[RPBE at r2SCAN's lattice] α-Al2O3 (R-3c), N on O's site, charge 0, C2 symmetry: mean distance from N to 2 Al neighbours (for the defect's N) = 1.882 Å